Computed values

1. Ni2As (space group Fm-3m), (111) surface plane, 15.6 Å film: BLYP (remark: doubtful: it includes the strain energy of another functional's geometry) surface energy 0.64 J/m2
2. ordered Ba2Zn0.5Hg0.5O3 (space group Cc): r²SCAN volume 18.4 Å³/atom
3. Mn3Rb2Se4 (space group Ibam), V_Mn[0] (site 1 of 2), 36-atom cell, from the pure elements: MACE-MPA-0 (machine-learned potential) (remark: not the ground state) formation energy 0.81 eV
4. NiMo2W3 (space group Amm2), (110) surface plane, 7.8 Å film: EAM (force field) surface energy 2.67 J/m2
5. Nb2TaSi2 (space group P4/mbm): r²SCAN formation energy -0.69 eV/atom
6. Mn2Co2Ni2Au2N (space group Fmmm): SevenNet-l3i5 (machine-learned potential) volume 12.5 Å³/atom
7. ordered Mg0.6Hg0.4Se (space group I-4m2), (100) surface plane, 8.5 Å film: HISS ionization potential 6.36 eV
8. Sc3Zr3FeBi2 (space group P-62m), neutral Sc-on-Zr antisite, 27-atom cell: r²SCAN mean outward shift of the defect site's first shell of neighbours 0.223 Å